{"formula": "IrCo3", "sg": "Cmmm", "xc": "MACE-MPA-0 (machine-learned potential)", "ΔE_f [eV atom⁻¹]": 0.05}
{"formula": "BePr3PS4", "sg": "P-43m", "xc": "DFT (PBEsol)", "net magnetic moment μ [μ_B/atom]": 0.67}
{"formula": "GaAl2Sb3", "sg": "P3m1", "case": "uniaxial strain ε = +2.4% along [0001]", "xc": "DFT (PBE)", "mean transverse strain ε_trans [%]": -0.432}
{"formula": "ordered CdSe0.4Te0.6", "sg": "R3m", "case": "shear strain of +3.38% between the [1-100] and [11-20] directions", "xc": "DFT (r2SCAN)", "calculated band gap E_g [eV]": 0.54, "expt.": "unstrained CdSe0.4Te0.6 (alloy): band gap = 1.32 eV (minimum of gap versus composition)"}
{"formula": "Ge2Sb2Te", "case": "nanosheet", "xc": "PW91", "remark": "doubtful", "near-Fermi-level density of states (DOS, window half-width ≈ 0.2 eV) [states/eV per atom]": 0.499}
{"formula": "FePtB", "sg": "Fmmm", "xc": "MACE-MPA-0 (machine-learned potential)", "cell volume per atom [Å^3/atom]": 10.8}
{"formula": "hcp Mg", "sg": "P63/mmc", "xc": "DFT (r2SCAN)", "near-Fermi-level density of states (DOS, window half-width ≈ 0.2 eV) [states/eV per atom]": 0.334, "average Fermi velocity [10⁵ m/s]": 10.12}
{"formula": "AuCu5Sn4Bi2", "sg": "Cm", "case": "biaxially strained by -0.75% in the (001) plane", "xc": "DFT (r2SCAN)", "calculated band gap E_g [eV]": 0.00}
{"formula": "InGaSSe", "case": "nanosheet, under an in-plane biaxial strain of -1.5%", "xc": "DFT (PBEsol)", "total energy per atom referenced to zero strain [meV per atom]": 3.676, "average in-plane stress σ_2D (+ tensile, − compressive) [N/m]": -1.334}
{"formula": "CrPbSTe", "sg": "R3m", "xc": "DFT (PBEsol)", "remark": "not the ground state", "net magnetic moment μ [μ_B/atom]": 0.70}
{"formula": "Hf2SSe3", "case": "sheet, +3% biaxial strain in its plane", "xc": "DFT (PBE)", "ionization potential [eV]": 5.94}
{"formula": "ordered Ga0.5Al0.5Sb", "sg": "R3m", "xc": "DFT (r2SCAN)", "cell volume per atom [Å^3/atom]": 29.2}
{"formula": "Nb5C6", "sg": "P63/mcm", "xc": "DFT (PBEsol)", "near-Fermi-level density of states (DOS, window half-width ≈ 0.4 eV) [states/eV per atom]": 0.315}
{"formula": "TiSi6C7", "sg": "R3m", "case": "uniaxial strain ε = -1.5% along [0001]", "xc": "GFN1-xTB (tight binding)", "electron effective mass m* [m_e]": 1.60}
{"formula": "SrInCrO4", "sg": "I4mm", "xc": "DFT (PBEsol)", "remark": "not the ground state", "ΔE_f [eV atom⁻¹]": -2.01}
{"formula": "TaW2", "sg": "P-3m1", "xc": "DFT (r2SCAN)", "near-Fermi-level density of states (DOS, window half-width ≈ 0.2 eV) [states/eV per atom]": 0.421, "average Fermi velocity [10⁵ m/s]": 7.800}
{"formula": "YBi2", "sg": "Cmce", "xc": "DFT (PBEsol)", "remark": "without LO-TO splitting", "ω_max(Γ) [cm-1]": 138}
{"formula": "CuBF4", "sg": "Cmcm", "case": "on the lattice of NaBF4", "xc": "RPBE", "calculated band gap E_g [eV]": 1.06}
{"formula": "Al7P2As5", "sg": "R3m", "case": "biaxially strained by +0.5% in the (0001) plane", "xc": "DFT (LDA)", "directional harmonic mean hole mass ⟨1/m_h*⟩⁻¹ [m_e]": 0.252}
{"formula": "Ga2AlBN4", "sg": "Pm", "case": "-3% biaxial strain parallel to (001), zero out-of-plane strain", "xc": "DFT (PBEsol)", "remark": "doubtful", "directional harmonic mean hole mass ⟨1/m_h*⟩⁻¹ [m_e]": 0.615}
{"formula": "Al4PAsSb2", "sg": "Pm", "xc": "DFT (PBE)", "ΔE_f [eV atom⁻¹]": -0.32}
{"formula": "titanium orthosilicate", "sg": "C2", "xc": "PBEsol+U", "remark": "doubtful", "electron effective mass m* [m_e]": 7.00}
{"formula": "octalithium silicate", "sg": "P63cm", "case": "shear strain of +1.5% between the [11-20] and [1-100] directions", "xc": "PBE+D3(BJ)", "calculated E_g^dir [eV]": 4.666}
{"formula": "ordered Zn0.5Hg0.5S", "sg": "P-4m2", "case": "uniaxial strain ε = -0.75% along [100]", "xc": "DFT (PBE)", "calculated band gap E_g [eV]": 0.57}